Simulation summary

At the DFT (PBEsol) level, orthorhombic KCNS shows an energy of formation of -0.42 eV/atom. As measured, KCNS (Pbcm) has a formation enthalpy of -200 kJ/mol.